## Sn4Ge6S2Te7Se (Pm)
DFT-r2SCAN results
remark: doubtful: the gap is so narrow that the bands may be inverted
hole conductivity effective mass (directional harmonic mean): 0.174 m_e

## RaWF6(11-20) (R-3m, #166), 7.6 Å film
DFT-r2SCAN results
E_vac − E_CBM: 3.70 eV

## V5P3 (P63/mcm, #193), P-site Sb, 1 in 12
DFT-PBEsol results
density of states N(E) averaged over approximately EF ± 0.4 eV: 0.903 states/eV per atom

## RuCoNiAl (I-4m2, #119)
MACE-MPA-0 (machine-learned potential) results
cell volume per atom: 12.3 A^3/atom

## AgTaF6 (P42/mcm), Sn substituting for Ta, 1 in 4
DFT-r2SCAN results
maximum site-projected spin moment: 0.206 Bohr magnetons

## W2VSnS8 (Imm2, #44)
r²SCAN-L results
remark: doubtful: it includes the strain energy of another functional's geometry
ΔHf: -0.67 eV/atom

## GeSi7 (R3m, #160)
DFT-HSE06 results
theoretical largest gap near EF: 1.118 eV
theoretical energy of the lowest unoccupied state relative to the highest occupied state: 1.118 eV

## La6C2N (C2/m), (010) surface, 7.3 Å film
MVS results
work function φ: 2.44 eV